Computed values

r2SCAN+rVV10 gives Ti3MoCo2Si2Ge (space group Pm) (remark: doubtful: the cell and its end members may not have kept one structure) a ΔE_mix vs. Amm2 Ti₃MoCo₂Si₃ and Amm2 Ti₃MoCo₂Ge₃ of -18.70 meV per atom.